Calculated properties

At the GW (G0W0@r2SCAN) level, the indium gallium oxide In3GaO6 (No. 206) shows a calculated E_gap of 3.1 eV.
At the r2SCAN+U level, the silver lead plutonium bromide Ag2PbPuBr8 (No. 2) shows a J_s of 0.12 T.
At the HSE06 hybrid DFT level, C11H13NO2 (No. 5) shows a calculated direct gap E_g^dir of 4.27 eV and a calculated E_gap with SO coupling of 4.11 eV.
According to r2SCAN+U, the cesium plutonium chloride Cs3Pu2Cl8 (No. 2) has a net magnetic moment μ of 0.8 μ_B/atom.